HSE06 run on Ca3Pt7Zn2 (C2/m, no. 12), Ag_Zn defect, 1-in-6 replacement (remark: doubtful: it includes the strain energy of another functional's geometry) finished: ΔE_sub = 1.36 eV
HSE06 run on Sc2Se3 (C2/m, no. 12), I_Se defect (site 1 of 2), 1-in-18 replacement (remark: doubtful: it includes the strain energy of another functional's geometry) finished: ΔE_sub = 1.24 eV
optB88-vdW run on IrN2 (P21/c), Hf substituting for Ir, 1 in 16 (remark: doubtful: it includes the strain energy of another functional's geometry) finished: ΔE_sub = -3.08 eV
r2SCAN run on monoclinic WO3 (P2_1/c, no. 14), Sc_W defect (site 1 of 2), 1-in-8 replacement (remark: doubtful: it includes the strain energy of another functional's geometry) finished: ΔE_sub = 3.74 eV
r2SCAN+rVV10 run on Ca5Ir3O12 (P-62m, no. 189), In_Ir defect, 1-in-6 replacement finished: ΔE_sub = -1.03 eV
PBEsol run on Ti2MoGe2Si4 (C222, no. 21), Sn_Ge defect, 1-in-8 replacement finished: ΔE_sub = 1.09 eV
PBEsol run on α-PbO2-type SnO2 (Pbcn), Re substituting for Sn, 1 in 8 finished: ΔE_sub = 1.84 eV
PET-OMAD-S (machine-learned potential) run on Y3Pd2Ga (P4/mmm, no. 123), La_Y defect (8-fold site), 1-in-12 replacement finished: ΔE_sub = 0.28 eV
rMS-RPBEl run on BaMoO4 (C2/c, no. 15), As_Mo defect, 1-in-4 replacement (remark: doubtful: it includes the strain energy of another functional's geometry) finished: ΔE_sub = 5.06 eV
WC run on Ti2MoCu (P4/mmm), Mg substituting for Ti, 1 in 16 (remark: doubtful: it includes the strain energy of another functional's geometry) finished: ΔE_sub = 1.06 eV
r2SCAN+SOC run on LaAgZn2 (Fm-3m, no. 225), Al_Zn defect, 1-in-16 replacement (remark: doubtful: it includes the strain energy of another functional's geometry) finished: ΔE_sub = 0.05 eV
PET-MAD-S 1.6 (machine-learned potential) run on InGaAl4As6 (Pm, no. 6), Zn_Al defect (site 2 of 4), 1-in-16 replacement finished: ΔE_sub = 0.79 eV